DFT results

[DFT-PBEsol] PtCu2Al (C2/m) (remark: doubtful: it includes the strain energy of another functional's geometry): heat of formation = -0.41 eV per atom
[TPSS] hexagonal Ru5Rh (P-6m2) (remark: doubtful: it includes the strain energy of another functional's geometry): heat of formation = 0.01 eV per atom
[DFT (LDA)] tetragonal SnPbSe2 (P4/mmm): heat of formation = -0.45 eV per atom
[PET-OMat-S (machine-learned potential)] HfNbSe2Te2, sheet: heat of formation = -0.83 eV per atom
[PET-OMAD-S (machine-learned potential)] Ba2Sb (Pnma): heat of formation = -0.82 eV per atom
[DFT-PBEsol] cubic Ba4As3 (I-43d): heat of formation = -1.09 eV per atom
[MS2] tetragonal Zr2NSe (P4/mmm) (remark: doubtful: it includes the strain energy of another functional's geometry): heat of formation = -0.89 eV per atom
[DFT-PBE] cubic Nb6PbSn (Pm-3): heat of formation = -0.03 eV per atom